First-principles data

Task: estimate the DFT (r2SCAN) result for LaEr₂Al intermetallic in P4/mmm, tetragonal (remark: doubtful).
Answer: ΔE_f -0.27 eV/atom

Q: What does optB88-vdW give for ILaN₂Th in P2₁/m, monoclinic (remark: doubtful: it includes the strain energy of another functional's geometry)?
A: The ΔE_f is -1.93 eV/atom.